First-principles data

PET-OMat-S (machine-learned potential) predicts that tetragonal CaPbSe2 (calcium lead selenide) (#123) has a cell volume per atom of 28.4 Å^3/atom.
r2SCAN+SOC predicts that Ti3Ru3BP2 (P-62m) (remark: doubtful: it includes the strain energy of another functional's geometry) has a formation energy from the elements of -1.01 eV/atom.
HSE06 hybrid DFT gives orthorhombic Co4Ca2Si2GeSb (#38) a N(E) within ~0.4 eV of E_F of 0.232 states/eV per atom and a mixing energy relative to CaCo2SiGe and CaCo2SiSb in the I4mm structure of 10.03 meV/atom.
GFN1-xTB (tight binding) predicts that rhombohedral Ti3C (titanium carbide) (#167) has a cell volume per atom of 14.1 Å^3/atom.